First-principles data

- rhombohedral manganese gold carbide (Mn2AuC) [R-3m, No. 166]: DFT (r2SCAN) plasma energy 2.27 eV, Fermi velocity v_F (rms) 2.72 ×10⁵ m/s, product of resistivity and mean free path 27.8 ×10⁻¹⁶ Ω m², minimum unscreened plasma frequency 1.51 eV, plasma frequency along the direction where it is highest 2.57 eV, product of bulk resistivity and mean free path (ρ_0λ) along the optimal axis 20.9 ×10⁻¹⁶ Ω m²
- cubic Ca2ZnGa intermetallic [Fm-3m, No. 225]: DFT (r2SCAN) plasma energy 5.54 eV, Fermi velocity v_F (rms) 8.04 ×10⁵ m/s, product of resistivity and mean free path 13.3 ×10⁻¹⁶ Ω m²